LAK ΔSCF on r2SCAN geometries run on amorphous indium gallium zinc oxide with an atomic ratio of In:Ga:Zn = 3:1:1, In atom (with a share of the trapped electrons; neighbours O at 2.17, 2.18, 2.30 and 2.35 Å; nearest metal In at 2.87 Å; 4.0 Å from the defect) at interstitial H (charge -1; as a hydroxyl; nearest metals Ga at 2.4 Å, Ga at 2.4 Å, In at 3.0 Å, In at 3.0 Å and Zn at 3.3 Å) (remark: not checked against measurements; a learned potential made the glass; metals trap two of the electrons, and in HSE06 such forms are almost never as stable as charge +1; includes a lasting rearrangement of the glass; without the cell's charged background, about 0.2 eV higher per unit of positive charge) finished: ΔBE(In 3d) relative to the In mean in the defect-free film = -0.08 eV
HSE06 ΔSCF on r2SCAN geometries run on amorphous indium zinc oxide with an atomic In:Zn ratio of 2:1, In atom (neighbours O at 2.13, 2.16, 2.18, 2.21 and 2.61 Å; H at 1.81 Å; nearest metal In at 3.24 Å; 1.81 Å from the defect) at interstitial H (charge -1; as H on metal; nearest metals In at 1.8 Å, In at 1.9 Å, In at 3.0 Å, In at 3.4 Å and Zn at 3.7 Å) (remark: not checked against measurements; a learned potential made the glass; usually not the lowest form at this charge; includes a lasting rearrangement of the glass; without the cell's charged background, about 0.2 eV higher per unit of positive charge) finished: ΔBE(In 3d) relative to the In mean in the defect-free film = 0.10 eV